Simulation summary

[RPBE on r2SCAN geometries] W (wolfram) in Im-3m, cubic, Bi on W's site at the top of the slip by 1/2[11-1] on (112) (remark: not checked against measurements): E_seg at the site nearest the fault plane, negative for binding = -1.602 eV
[RPBE on r2SCAN geometries] Ag in Fm-3m, Be on Ag's site at the top of the slip by 1/6[11-2] on (111) (remark: not checked against measurements): E_seg at the site nearest the fault plane, negative for binding = -0.032 eV
[PBEsol on r2SCAN geometries] ZnTe (zinc telluride) in F-43m, cubic, Ca on Zn's site at the coherent twin boundary on (111), a rotation twin, charge 0 (remark: not checked against measurements): E_seg at the site nearest the fault plane, negative for binding = -0.035 eV, segregation energy at the lowest-energy site near the fault (negative = bound) = -0.061 eV
[RPBE on r2SCAN geometries] Cu in Fm-3m, Nb on Cu's site at the top of the slip by 1/2[1-10] on (110) (remark: not checked against measurements; the reference site may not be converged): E_seg at the site nearest the fault plane, negative for binding = -0.002 eV, segregation energy at the lowest-energy site near the fault (negative = bound) = -0.124 eV